Compound  Symmetry  Functional  Remark  K0 [GPa]
zirconium vanadium niobium nitride ZrV2NbN4  P4/mmm, No. 123  SevenNet-0 (machine-learned potential)  not the ground state  335
Sc-Ti-Ni-Al compound ScTiNi4Al2  P4/mmm, No. 123  PET-OMat-S (machine-learned potential)  -  147
HfZrPt4Ni2  I4/mmm  HSE  -  228
Be4Se3O  P-43m, No. 215  GGA-PBEsol  -  98
In-Y-Sn compound InYSn2  P4/mmm, No. 123  GGA-PBEsol  -  65
Rb2SiP2  Ibam, No. 72  GGA-PBEsol  -  23
Ti4SbN2S  P-6m2, No. 187  MACE-MPA-0 (machine-learned potential)  -  176
indium gallium phosphide In5Ga2P7  I-4m2, No. 119  PET-OMAD-S (machine-learned potential)  -  69